According to DFT (LDA), TiCo2Al (space group Fm-3m) (on the lattice of TiAg2Al) has a DOS within ~0.2 eV of E_F of 0.550 states/eV per atom, a mean carrier speed at the Fermi energy of 2.860 10⁵ m/s, a spin polarization ratio near the Fermi energy of 67.31 % and a largest atomic spin magnetic moment of 0.686 Bohr magnetons.
At the r2SCAN+rVV10 level, C2Cr2Sr (space group #139) (+1% equibiaxial strain in (001), other strain components zero) shows a DOS within ~0.2 eV of E_F of 0.440 states/eV per atom, a spin polarization ratio near the Fermi energy of 24.07 % and a largest atomic spin magnetic moment of 1.849 Bohr magnetons.
According to hybrid DFT (HSE06), Al3NiW2 (space group #166) (-4.5% strain along [0001], no Poisson relaxation) has a DOS within ~0.2 eV of E_F of 0.274 states/eV per atom, an energy relative to the unstrained structure of 46.51 meV/atom and a uniaxial normal stress (compression negative) of -25.80 GPa.
At the DFT (r2SCAN) level, Co2GaHf (space group #123) (under biaxial strain of +3% in the (001) plane) shows a DOS within ~0.2 eV of E_F of 0.283 states/eV per atom, a mean carrier speed at the Fermi energy of 4.724 10⁵ m/s, a spin polarization ratio near the Fermi energy of 85.66 %, a largest atomic spin magnetic moment of 0.791 Bohr magnetons and an average in-plane stress (tensile positive) of -1.848 GPa.
At the hybrid DFT (HSE06) level, Au5Ta (space group #123) shows a DOS within ~0.2 eV of E_F of 0.357 states/eV per atom, a VRH shear modulus G of 43.22 GPa, a Young's modulus (Voigt–Reuss–Hill average) of 119.2 GPa, a c11 of 225.2 GPa, a c12 of 119.2 GPa and a c13 of 146.8 GPa.
At the HISS level, Zr5Zn (space group P-62m) (+0.75% shear strain between [1-100] and [11-20]) shows a DOS within ~0.2 eV of E_F of 0.494 states/eV per atom, an energy relative to the unstrained structure of 0.230 meV/atom and a shear stress τ of 0.431 GPa.
According to GAM, CuHfNiRh (space group #47) (under biaxial strain of +0.8% in the (001) plane) has a DOS within ~0.2 eV of E_F of 0.318 states/eV per atom, a mean carrier speed at the Fermi energy of 2.897 10⁵ m/s, an energy relative to the unstrained structure of 1.346 meV/atom and an average in-plane stress (tensile positive) of 1.989 GPa.
According to rVV10, In2Se4Sn (space group #166) has a DOS within ~0.2 eV of E_F of 0.102 states/eV per atom, a VRH shear modulus G of 13.95 GPa, a Young's modulus (Voigt–Reuss–Hill average) of 37.44 GPa, a c11 of 74.29 GPa, a c12 of 38.16 GPa and a c13 of 25.18 GPa.
According to OFR2, BaLaO6Sn2 (space group #225) (remark: doubtful: the average over energy may be far from the value at the Fermi level itself, and can even change the other way) has a DOS within ~0.2 eV of E_F of 1.919 states/eV per atom.
At the BEEF-vdW level, La4Mg3Ga (space group R-3m) (at 3 GPa) shows a DOS within ~0.2 eV of E_F of 1.026 states/eV per atom.
At the rVV10 level, Ag4Sb2Sr (space group #166) shows a DOS within ~0.2 eV of E_F of 0.155 states/eV per atom.
At the r2SCAN+SOC level, AgLuZn2 (space group #166) (with the lattice vectors of LaAgZn2) shows a DOS within ~0.2 eV of E_F of 0.704 states/eV per atom and a mean carrier speed at the Fermi energy of 5.771 10⁵ m/s.